Computed values

1. Ca2RhZn3 [R-3m]: r2SCAN 450 nm reflectance 56 %, 550 nm reflectance 61 %, 633 nm reflectance 63 %, 650 nm reflectance 65 %
2. Pt3Au2In8 [Cmmm]: r2SCAN 450 nm reflectance 62 %, 550 nm reflectance 64 %, 633 nm reflectance 65 %, 650 nm reflectance 65 %
3. CoAsTe [Pmn21]: r2SCAN 450 nm reflectance 54 %, 550 nm reflectance 53 %, 633 nm reflectance 52 %, 650 nm reflectance 52 %
4. CaIrIn4 [Pmma]: r2SCAN 450 nm reflectance 61 %, 550 nm reflectance 62 %, 633 nm reflectance 61 %, 650 nm reflectance 61 %
5. BaSrAg2 [Fm-3m]: r2SCAN 450 nm reflectance 53 %, 550 nm reflectance 33 %, 633 nm reflectance 31 %, 650 nm reflectance 30 %
6. Sc6CuP2 [P-62m]: r2SCAN 450 nm reflectance 33 %, 550 nm reflectance 41 %, 633 nm reflectance 48 %, 650 nm reflectance 50 %
7. In6SnBi2 [C2/m]: r2SCAN+rVV10 450 nm reflectance 77 %, 550 nm reflectance 81 %, 633 nm reflectance 81 %, 650 nm reflectance 81 %
8. Y2ZrInN [P4/mmm]: r2SCAN 450 nm reflectance 53 %, 550 nm reflectance 52 %, 633 nm reflectance 51 %, 650 nm reflectance 51 %
9. SrMnBi2 [I4/mmm]: r2SCAN+rVV10 450 nm reflectance 39 %, 550 nm reflectance 35 %, 633 nm reflectance 34 %, 650 nm reflectance 35 %
10. LaCo2B2C [I4/mmm]: r2SCAN 450 nm reflectance 52 %, 550 nm reflectance 57 %, 633 nm reflectance 56 %, 650 nm reflectance 56 %
11. Pt2RhSi [Fmmm]: r2SCAN 450 nm reflectance 57 %, 550 nm reflectance 57 %, 633 nm reflectance 58 %, 650 nm reflectance 58 %
12. ZrTiMo14 [Cmmm]: r2SCAN 450 nm reflectance 59 %, 550 nm reflectance 60 %, 633 nm reflectance 62 %, 650 nm reflectance 62 %
13. Mg4PdPt2 [R-3m]: r2SCAN 450 nm reflectance 63 %, 550 nm reflectance 65 %, 633 nm reflectance 68 %, 650 nm reflectance 69 %
14. Zr6PdAs2 [P-62m]: r2SCAN 450 nm reflectance 51 %, 550 nm reflectance 56 %, 633 nm reflectance 55 %, 650 nm reflectance 56 %
15. Sr2Cu2Au [C2/m]: r2SCAN 450 nm reflectance 50 %, 550 nm reflectance 54 %, 633 nm reflectance 56 %, 650 nm reflectance 57 %
16. WMo3B4 [Imm2]: r2SCAN 450 nm reflectance 55 %, 550 nm reflectance 65 %, 633 nm reflectance 64 %, 650 nm reflectance 64 %